First-principles data

crystal & space group & theory & formation energy [eV atom⁻¹] & expt. \\
\hline
Bi2S3 & R-3m & r2SCAN+rVV10 & -0.42 & Bi2S3 (orthorhombic, Pnma): formation enthalpy = -143.1 kJ/mol (298 K) \\
Tb2NiMnO6 & P21/c & r2SCAN+U & -2.89 & - \\
Sc3P2 & Pnma & r²SCAN & -1.43 & - \\
CaV4O8 & Cm & r2SCAN+U & -2.60 & - \\
RbSc3F10 & Pmma & r²SCAN & -4.12 & - \\
Cu2ZrSeS2 & C2/m & r²SCAN & -0.98 & - \\
AgGaSiSe4 & I-4 & r2SCAN+rVV10 & -0.52 & - \\
BeCdSn2P4 & I-4 & r²SCAN & -0.21 & - \\